First-principles data

| crystal | symmetry | system | method | remark | electronic DOS in a window of about ±0.4 eV centered on the Fermi energy [states/eV per atom] |
|---|---|---|---|---|---|
| B20 AlPt | - | - | PBEsol | doubtful | 0.166 |
| C1 Ge4 Pb1 Si3 Sn1 | Cm | - | optB88-vdW | - | 0.176 |
| Co3 Ni1 Si8 | C2/m | - | PBEsol | - | 0.260 |
| La1 Li1 Sb2 | P4/nmm | substitutional calcium on the lanthanum site, 1-in-8 replacement | PBEsol | doubtful | 0.303 |